Within r2SCAN meta-GGA, Pb2SbTaO6 (space group P4/mmm) (on the lattice of Ba2SbTaO6) is found to have a density of states N(E) averaged over approximately E_F ± 0.2 eV of 0.164 states/eV per atom.
Within DFT-LDA, WAl (space group P4/mmm) is found to have a density of states N(E) averaged over approximately E_F ± 0.2 eV of 0.535 states/eV per atom and a mean Fermi velocity ⟨v_F⟩ of 7.812 10⁵ m/s.
Within DFT-LDA, Fe6PtNi (space group P4/mmm) (ε_biax = -0.75% in the (110) plane) is found to have a density of states N(E) averaged over approximately E_F ± 0.2 eV of 1.049 states/eV per atom, a DOS spin polarization near E_F of -53.07 % and a maximum atom-resolved spin moment of 2.646 μ_B.
TiWTaC3 (space group P3m1) (ε_biax = -1.5% in the (0001) plane) was studied in DFT (PBE), where its density of states N(E) averaged over approximately E_F ± 0.2 eV equals 0.346 states/eV per atom.